## VN (I41md, no. 109), lead substituting for vanadium, substituted fraction x = 1/18
DFT-PBEsol results
substitution energy: 9.15 eV

## Cu2AsSe2S(010) surface (Cmc21, no. 36), 3.7-Å-thick slab
DFT (LDA) results
remark: doubtful
density of states within about 0.2 eV of the Fermi level: 0.502 states/eV per atom

## SrZn3(100) surface (C2/m, no. 12), 6.1-Å-thick slab
DFT-PBEsol results
work function: 2.68 eV

## trigonal Li2ZrF6(10-11) surface, 12.6-Å-thick slab
HISS results
ionization energy: 12.35 eV

## Ru2AlSi (P4/mmm), Ir substituting for Ru, 1 in 16
hybrid DFT (HSE06) results
substitution energy: -0.71 eV

## α-RuI3 (R-3, no. 148), two-dimensional structure, 1L
PET-OMAD-S (machine-learned potential) results
remark: doubtful: it includes the strain energy of another functional's geometry
formation energy: -0.21 eV per atom

## NpI3 (P63/m, no. 176)
hybrid DFT (HSE06) results
remark: not the ground state
calculated band gap: 2.72 eV

## Ir4Rh3(101) surface (I4/mmm, no. 139), 8.0-Å-thick slab
DFT (r2SCAN) results
density of states within about 0.2 eV of the Fermi level: 1.324 states/eV per atom

## CoNi (Pnma), (100) surface, 8.5 Å film
DFT (r2SCAN) results
density of states within about 0.2 eV of the Fermi level: 0.754 states/eV per atom
spin polarisation near the Fermi level: -65.36 %
largest spin moment on one atom: 2.109 μB

## Pt3Cu (R-3m), (11-20) surface, 4.1 Å film
hybrid DFT (HSE06) results
calculated band gap: 0.00 eV

## Co3Ga(100) surface (I4/mmm, no. 139), 5.4-Å-thick slab
hybrid DFT (HSE06) results
calculated band gap: 0.00 eV

## ZrIrAs(10-10) surface (P-62m, no. 189), 11.4-Å-thick slab
hybrid DFT (HSE06) results
density of states within about 0.2 eV of the Fermi level: 0.260 states/eV per atom

## Mg2Au2Ag (P4/mbm, no. 127), lithium substituting for silver, substituted fraction x = 1/8
hybrid DFT (HSE06) results
density of states within about 0.4 eV of the Fermi level: 0.271 states/eV per atom

## SnSi3C (Imm2)
PET-MAD-S 1.6 (machine-learned potential) results
shear modulus (Hill average): 62.92 GPa
Young's modulus (Hill average): 157.0 GPa
Poisson's ratio (Hill average): 0.247
Vickers hardness (empirical estimate): 9.501 GPa
longitudinal speed of sound in a polycrystal: 6.923 km/s
transverse speed of sound in a polycrystal: 4.011 km/s

## Mg6CdZnO8 (C2/m, no. 12), nitrogen substituting for oxygen (site 3 of 4), doped with 6.25% nitrogen
DFT (r2SCAN) results
lattice constant a: 20.03 Å
lattice constant b: 3.021 Å
lattice constant c: 5.256 Å
mean distance from the doped site to its 6 nearest neighbours: 2.184 Å
change in volume per atom: 0.614 %

## Ti2VSi2Ge(010) surface (Cmmm, no. 65), 4.3-Å-thick slab
r2SCAN+rVV10 results
surface energy: 1.28 J/m²